DFT results

According to HSE06 hybrid DFT, hexagonal zinc indium gallium oxide Zn$_2$InGaO$_5$ (P6$_3$/mmc, #194) (carriers: holes) has a m$_h$* in the lightest direction (HSE06) of 2.67 m₀, an assured hole density-of-states effective mass (HSE06) of 5.13 m₀, a valence band complexity factor N$_v$*K* from HSE06 of 1.5, an assured N$_v$*K* for holes (HSE06) of 1.5 and a smallest HSE06-calculated vertical energy distance from the hole band to the next band near the VB edge of 0.00 eV.

According to HSE06 hybrid DFT, tetragonal Ag2MgSiTe4 (#82) (carriers: holes) has a m$_h$* in the lightest direction (HSE06) of 0.48 m₀, a largest eigenvalue of the HSE06 hole effective mass tensor of 0.70 m₀, an assured hole density-of-states effective mass (HSE06) of 0.60 m₀, a valence band complexity factor N$_v$*K* from HSE06 of 1.0, an assured N$_v$*K* for holes (HSE06) of 1.0 and a smallest HSE06-calculated vertical energy distance from the hole band to the next band near the VB edge of 0.04 eV.

According to HSE06 hybrid DFT, monoclinic hafnium telluride HfTe$_4$ (P2$_1$/m, #11) (carriers: holes) has a m$_h$* in the lightest direction (HSE06) of 0.08 m₀, a largest eigenvalue of the HSE06 hole effective mass tensor of 9.57 m₀, an assured hole density-of-states effective mass (HSE06) of 0.37 m₀, a valence band complexity factor N$_v$*K* from HSE06 of 3.7, an assured N$_v$*K* for holes (HSE06) of 3.7 and a smallest HSE06-calculated vertical energy distance from the hole band to the next band near the VB edge of 0.40 eV.

At the HSE06 hybrid DFT level, Cu2In2SeS3 (C2) (carriers: holes) shows a m$_h$* in the lightest direction (HSE06) of 0.79 m₀, a largest eigenvalue of the HSE06 hole effective mass tensor of 1.00 m₀, a hole density-of-states effective mass (HSE06) of 1.46 m₀, an assured hole density-of-states effective mass (HSE06) of 1.46 m₀, a valence band complexity factor N$_v$*K* from HSE06 of 2.1 and an assured N$_v$*K* for holes (HSE06) of 2.1.

According to HSE06 hybrid DFT, orthorhombic cadmium beryllium sulfide Cd$_3$BeS$_4$ (Pmn2$_1$, #31) (carriers: holes) has a m$_h$* in the lightest direction (HSE06) of 0.54 m₀, a largest eigenvalue of the HSE06 hole effective mass tensor of 1.60 m₀, an assured hole density-of-states effective mass (HSE06) of 0.95 m₀, a valence band complexity factor N$_v$*K* from HSE06 of 1.1, an assured N$_v$*K* for holes (HSE06) of 1.1 and a smallest HSE06-calculated vertical energy distance from the hole band to the next band near the VB edge of 0.05 eV.

According to HSE06 hybrid DFT, orthorhombic NdFeO$_3$ (carriers: holes) (remark: without spin-orbit coupling) has a m$_h$* in the lightest direction (HSE06) of 1.17 m₀, a largest eigenvalue of the HSE06 hole effective mass tensor of 1.87 m₀, an assured hole density-of-states effective mass (HSE06) of 1.81 m₀, a valence band complexity factor N$_v$*K* from HSE06 of 1.5, an assured N$_v$*K* for holes (HSE06) of 1.5 and a smallest HSE06-calculated vertical energy distance from the hole band to the next band near the VB edge of 0.00 eV.

At the HSE06 hybrid DFT level, tetragonal AgCuMgSiTe$_4$ (I$\bar{4}$, #82) (carriers: holes) shows a m$_h$* in the lightest direction (HSE06) of 0.52 m₀, a largest eigenvalue of the HSE06 hole effective mass tensor of 0.54 m₀, an assured hole density-of-states effective mass (HSE06) of 0.53 m₀, a valence band complexity factor N$_v$*K* from HSE06 of 1.0, an assured N$_v$*K* for holes (HSE06) of 1.0 and a smallest HSE06-calculated vertical energy distance from the hole band to the next band near the VB edge of 0.04 eV.

According to HSE06 hybrid DFT, CaHfN2 (R-3m) (carriers: holes) has a m$_h$* in the lightest direction (HSE06) of 0.39 m₀, a largest eigenvalue of the HSE06 hole effective mass tensor of 0.94 m₀, an assured hole density-of-states effective mass (HSE06) of 0.47 m₀, a valence band complexity factor N$_v$*K* from HSE06 of 1.0, an assured N$_v$*K* for holes (HSE06) of 1.0 and a smallest HSE06-calculated vertical energy distance from the hole band to the next band near the VB edge of 0.11 eV.

At the HSE06 hybrid DFT level, sulvanite-type Cu3TaS4 (P-43m) (carriers: holes) shows a m$_h$* in the lightest direction (HSE06) of 1.02 m₀, a largest eigenvalue of the HSE06 hole effective mass tensor of 1.02 m₀, an assured hole density-of-states effective mass (HSE06) of 1.27 m₀, a valence band complexity factor N$_v$*K* from HSE06 of 1.4, an assured N$_v$*K* for holes (HSE06) of 1.4 and a smallest HSE06-calculated vertical energy distance from the hole band to the next band near the VB edge of 0.04 eV.

According to HSE06 hybrid DFT, rhombohedral CdGaSbSe (R3m, #160) (carriers: holes) has a m$_h$* in the lightest direction (HSE06) of 0.12 m₀, a largest eigenvalue of the HSE06 hole effective mass tensor of 1.80 m₀, an assured hole density-of-states effective mass (HSE06) of 0.25 m₀, a valence band complexity factor N$_v$*K* from HSE06 of 1.7, an assured N$_v$*K* for holes (HSE06) of 1.7 and a smallest HSE06-calculated vertical energy distance from the hole band to the next band near the VB edge of 0.28 eV.

At the HSE06 hybrid DFT level, AgIn2SbTe2 (Cm) (carriers: holes) shows a m$_h$* in the lightest direction (HSE06) of 0.21 m₀, a largest eigenvalue of the HSE06 hole effective mass tensor of 1.04 m₀, an assured hole density-of-states effective mass (HSE06) of 0.32 m₀, a valence band complexity factor N$_v$*K* from HSE06 of 0.8, an assured N$_v$*K* for holes (HSE06) of 0.8 and a smallest HSE06-calculated vertical energy distance from the hole band to the next band near the VB edge of 0.06 eV.

According to HSE06 hybrid DFT, tetragonal Cu$_2$BeSiTe$_4$ (I$\bar{4}$, #82) (carriers: holes) has a m$_h$* in the lightest direction (HSE06) of 0.34 m₀, a largest eigenvalue of the HSE06 hole effective mass tensor of 0.41 m₀, an assured hole density-of-states effective mass (HSE06) of 0.37 m₀, a valence band complexity factor N$_v$*K* from HSE06 of 0.9, an assured N$_v$*K* for holes (HSE06) of 0.9 and a smallest HSE06-calculated vertical energy distance from the hole band to the next band near the VB edge of 0.03 eV.